InI in Fm-3m, at the lattice parameters of InAt; WC; computed smallest valence-to-conduction band gap at the same k-point: 0.911 eV
MnFeNi4Ga2 in P4/mmm, +1% uniaxial strain along [001]; AM05 (remark: doubtful: the result may owe much to the strain of another method's geometry); N(E) within ~0.2 eV of EF: 0.870 states/eV per atom